r2SCAN with HSE06 band edges gives a terbium dopant on a magnesium site in orthorhombic GeMgN2 (space group #33) (under the most favorable growth conditions for the defect) a defect formation energy of the +1 charge state for EF at the valence band edge of -0.82 eV, a defect formation energy of the 0 charge state for EF at the valence band edge of 3.27 eV and a defect formation energy of the -1 charge state for EF at the valence band edge of 8.11 eV.
r2SCAN meta-GGA gives a random alloy of Al0.25Ga0.75N (space group P63mc) an average first-neighbour Al–N interatomic distance of 1.90 Å and an average first-neighbour Ga–N interatomic distance of 1.95 Å.
r2SCAN+rVV10 gives the triclinic C10H20CaN2O8S2(011) surface (space group #2) (top layer O, then 2 H, from the bulk band edges) an ionization energy of 7.03 eV.
r2SCAN with HSE06 band edges gives a beryllium-site vacancy in chalcopyrite BeN2Si a no. of unpaired electrons for defect charge -1 of 1 and a no. of unpaired electrons for defect charge -2 of 0.00.
r2SCAN+rVV10 with HSE06 band edges gives a calcium dopant on a molybdenum site in 2H-MoS2 (under the most favorable growth conditions for the defect) (remark: further charges may be stable) a defect formation energy of the 0 charge state for EF at the valence band edge of 4.99 eV, a defect formation energy of the -1 charge state for EF at the valence band edge of 5.26 eV and a defect formation energy of the -2 charge state for EF at the valence band edge of 6.00 eV.
r2SCAN with HSE06 band edges gives hydrogen in an interstitial position in pyrite-type MgSe2 (under the most favorable growth conditions for the defect) (remark: further charges may be stable) a defect formation energy of the +1 charge state for EF at the valence band edge of 0.89 eV, a defect formation energy of the 0 charge state for EF at the valence band edge of 2.08 eV and a defect formation energy of the -1 charge state for EF at the valence band edge of 3.07 eV.
r2SCAN with HSE06 band edges gives a fluorine dopant on a sulfur site in orthorhombic Be2S3Zn (space group #43) (Wyckoff site 16b, x = 0.02, y = 0.42, z = 0.62, growth conditions minimizing the defect formation energy) a defect formation energy of the +1 charge state for EF at the valence band edge of -0.33 eV, a defect formation energy of the 0 charge state for EF at the valence band edge of 2.52 eV and a defect formation energy of the -1 charge state for EF at the valence band edge of 5.05 eV.
r2SCAN meta-GGA gives the monoclinic Hf2Te(20-1) surface (space group #12) (top layer Te, then Hf and Hf) a work function φ of 3.96 eV.
r2SCAN meta-GGA predicts that the (101) surface of CaFe2Si2 (space group I4/mmm) (ending in Ca over Fe and, on the other side, ending in Fe over Si) has a γ_avg of 1.72 J m-2 and an average of the principal surface stresses (mean of both faces, tension positive) of -0.3 N/m.
HSE06 hybrid DFT predicts that a pair made of a nitrogen-site vacancy and a germanium dopant on a silicon site in β-N4Si3 has a binding energy (Fermi energy at the valence band edge, energy released on pairing) of 0.24 eV, a binding energy (Fermi energy at mid-gap, energy released on pairing) of 1.17 eV, a binding energy (Fermi energy at the conduction band edge, energy released on pairing) of 0.09 eV and a binding energy (neutral defects, energy released on pairing) of 1.17 eV.
r2SCAN with HSE06 band edges gives F on S's site in ZrP2S6 (space group P42/m) (site 4j at 0.18 0.84 0) an E(+/−) - E_VBM of 1.51 eV and an E_CBM - E(+/−) of 1.00 eV.
CCSD(T) embedded in RPA+ predicts that diffusion of interstitial hydrogen in rutile O2Sn (+1 charge state) (remark: this method missed its lab check) has a diffusion barrier along [0 0 1] of 0.84 eV.
r2SCAN with HSE06 band edges gives interstitial Be in BeO (space group P42/mnm) (in the growth that favours it most) (remark: further charges may be stable) a ΔHf (EF = E_VBM + Eg/2) of 3.50 eV.
r2SCAN+rVV10 predicts that LiAu2Br5 (space group P1) has a volume of 29.6 Å³/atom.
r2SCAN meta-GGA gives the monoclinic FePSe(010) surface (space group #14) (top layer PSe, then Fe) an outward shift δz of outer Se atoms with respect to mid-slab of 0.10 Å and an outward shift δz of outer P atoms with respect to mid-slab of -0.13 Å.
r2SCAN with HSE06 band edges predicts that palladium in an interstitial position in B-O5Ta2 (remark: further charges may be stable) has a no. of unpaired electrons for defect charge +4 of 0.00, a no. of unpaired electrons for defect charge +3 of 1, a no. of unpaired electrons for defect charge +2 of 0.00, a no. of unpaired electrons for defect charge +1 of 1 and a no. of unpaired electrons for defect charge 0 of 0.00.
r2SCAN meta-GGA gives the CInZr2 MAX phase(10-10) surface (top layer In (out of Zr2In), then 2 Zr (out of Zr2In) and 2 C) an outward shift δz of outer In atoms with respect to mid-slab of -0.19 Å.
r2SCAN with HSE06 band edges predicts that a tellurium antisite on the sulfur site in monoclinic STeZn2 (space group #8) (Wyck. 2a, frac. coords. 0.92 0 0.28, most defect-favoring growth limit) has a defect formation energy of the 0 charge state for EF at the valence band edge of -0.07 eV.
r2SCAN meta-GGA gives BaCr(PO4)2 (space group C2/m) a volume of 13.2 Å³/atom.
r2SCAN with HSE06 band edges gives the oxygen self-interstitial in tetragonal Cu2HgO4 (space group #88) (Δμ from equilibrium with the host's decomposition products) (remark: further charges may be stable) a ΔHf (EF = E_VBM + Eg/2) of 1.89 eV.
HSE06 hybrid DFT predicts that the (001) surface of GeTe2 (space group I-42d) (ending in half a plane of Ge over 2 Te, from the bulk band edges) has an electron affinity of 4.68 eV.
r2SCAN with HSE06 band edges gives orthorhombic Mg3S2Se (space group #71) a p-type pinning energy E_pin(p) − E_VBM of -0.07 eV and an n-type doping limit below the CBM of -0.04 eV.
r2SCAN+U gives the tetragonal CrF7Rb3(110) surface (space group #127) (top layer half a layer of Rb2F2, then Rb) a calculated electronic band gap of the surface of 0.74 eV.
r2SCAN meta-GGA predicts that the trigonal O9Sr3Ta2Zn(10-11) surface (space group #164) (top layer half a layer of ZnO2, then SrO, from the bulk band edges) has an ionization energy of 5.96 eV.
r2SCAN meta-GGA gives cubic AsB a formation energy from the elements of -0.10 eV/atom.
r2SCAN meta-GGA predicts that the (110) surface of LuNi4Au (space group F-43m) (ending in LuNi2Au over 2 Ni) has a work function φ of 3.94 eV.
r2SCAN with HSE06 band edges gives a nitrogen-site vacancy in monoclinic AlCa3N3 (space group #14) (Wyck. 4e, frac. coords [0.34, 0.07, 0.68]) a free-to-bound emission linewidth at 300 K (electron capture in charge state +2) of 0.48 eV.
HSE06 hybrid DFT gives a pair made of a sulfur-site vacancy and a chlorine dopant on a sulfur site in zinc blende SZn (remark: the host may rearrange around Cl_S–v_S(-1)) a binding energy (Fermi energy at the conduction band edge, energy released on pairing) of 1.15 eV.
r2SCAN with HSE06 band edges gives an indium dopant on a cadmium site in rhombohedral Al4As4CdSe (space group #160) a no. of unpaired electrons for defect charge +1 of 0.00, a no. of unpaired electrons for defect charge 0 of 1 and a no. of unpaired electrons for defect charge -1 of 0.00.
r2SCAN meta-GGA gives monoclinic BaCoMnO5Y (space group #6) a first-neighbor distance r(Co–O) of 1.94 Å, a first-neighbor distance r(Mn–O) of 1.96 Å, a first-neighbor distance r(Y–O) of 2.36 Å and a first-neighbor distance r(Ba–O) of 2.72 Å.
HSE06 hybrid DFT gives a random alloy of CuAl0.625In0.375Se2 (space group #122) a calculated fundamental gap including spin–orbit effects of 1.54 eV and a calculated Eg bowing factor of 0.59 eV.
HSE06 hybrid DFT predicts that the (10-1) surface of BiSb3S6 (space group P21/m) (ending in S over Sb and S, from the bulk band edges) has an electron affinity of 4.47 eV.